First-principles data

Task: estimate the DD-RSH-CAM result for Pt incorporated on the Mg sublattice (Pt_Mg) in rutile MgF2 (remark: this charge state isn't settled).
Answer: shortest Pt–F bond length, q = +2 1.89 Å, magnitude of the Pt displacement from its lattice site for defect charge +2 0.01 Å, shortest Pt–F bond length, q = +1 1.94 Å, magnitude of the Pt displacement from its lattice site for defect charge +1 0.01 Å, shortest Pt–F bond length, q = 0 2.15 Å and magnitude of the Pt displacement from its lattice site for defect charge 0 0.00 Å